First-principles data

[DFT-PBEsol] La-doped polar orthorhombic Hf0.5Zr0.5O2 (Pca2₁) with La on 6.25% of cation sites and charge-compensating vacancies on 1.56% of O sites, (001) film at -3% biaxial strain, one quasi-random Hf15Zr15La2O63 cell, single domain, axis 1 the long one and 3 along the polarization as counted from fluorite (remark: not checked against measurements; functionals disagree widely): d33,eff of a clamped film along the film normal = -1.15 pm/V
[r2SCAN on r2SCAN+rVV10 geometries] Ba dopant on the Hf site at the 180° (010) domain wall in orthorhombic Pca2_1 Hf0.5Zr0.5O2, with the tetragonal pattern reversed and the polar layers in register, which is locally Pbca, cations ordered in planes that alternate along c, charge -2, defect at (0, 0, 0) of the non-polar parent's cell, one defect per 53 Å² of wall, wall moving with oxygen crossing the cation plane (remark: not checked against measurements; uncorrected for its images' field, which can attract the wall): activation energy of the single wall step that crosses the defect, taken in the easier direction = 0.675 eV, activation energy of the single wall step that crosses the defect, taken in the harder direction = 0.809 eV, overall activation energy for the domain wall to cross the defect, easier direction = 0.945 eV, overall activation energy for the domain wall to cross the defect, harder direction = 1.080 eV